{"compound": "O10Rb2V5", "space_group": "P1", "method": "r2SCAN+U", "remark": "the magnetic order is undecided", "net magnetization [μB/atom]": 0.4}
{"compound": "BiMn3P3Sr3", "space_group": "Fmmm", "method": "r2SCAN", "net magnetization [μB/atom]": 0.0}
{"compound": "LiAlVO4", "space_group": "Imma", "method": "r2SCAN", "net magnetization [μB/atom]": 0.0}
{"compound": "Cs2O6PbTe", "space_group": "Fm-3m", "method": "r2SCAN+rVV10", "net magnetization [μB/atom]": 0.0}
{"compound": "O3Sm2", "space_group": "P63", "method": "r2SCAN", "remark": "4f moments left out", "net magnetization [μB/atom]": 0.0}
{"compound": "As3S6Br", "space_group": "P1", "method": "r2SCAN+D4", "net magnetization [μB/atom]": 0.0}
{"compound": "CaAl2Si2-type As2BaMg2", "space_group": "P-3m1", "method": "HSEsol", "net magnetization [μB/atom]": 0.0}
{"compound": "Ge6Nb7Re3Ru2", "space_group": "P1", "method": "r2SCAN", "net magnetization [μB/atom]": 0.0}